First-principles data

Y6PtI10 in P-1 by r²SCAN+rVV10 -> ΔE_rxn for decomposition yielding solid iodine 2.28 eV per I atom, relative mass loss Δm/m0 for the first I removal step 63.5 %
Nb3I7 in P-1 by r²SCAN+D4 (remark: the crystal is unstable) -> ΔE_rxn for decomposition yielding solid iodine 0.84 eV per I atom
InAlI₄ (indium aluminum iodide) in I4₁/a by optB86b-vdW (remark: the crystal is unstable) -> ΔE_rxn for decomposition yielding solid iodine 0.85 eV per I atom
Cs₃SeI in Pnma by r²SCAN+rVV10 (remark: the crystal is unstable) -> ΔE_rxn for decomposition yielding solid iodine 3.09 eV per I atom
TlAuI₄ (thallium gold iodide) in C2/c by r²SCAN+rVV10 (remark: the crystal is unstable) -> ΔE_rxn for decomposition yielding solid iodine -0.06 eV per I atom
ThZr₂I₆ (thorium zirconium iodide) in P6₃/mcm by r²SCAN+rVV10 (remark: the crystal is unstable) -> ΔE_rxn for decomposition yielding solid iodine 1.41 eV per I atom
YTeI in Pmmn by r²SCAN+D4 (remark: the crystal is unstable) -> ΔE_rxn for decomposition yielding solid iodine 1.64 eV per I atom
black orthorhombic CsPbI₃ by r²SCAN+rVV10 (remark: the crystal is unstable) -> ΔE_rxn for decomposition yielding solid iodine 1.12 eV per I atom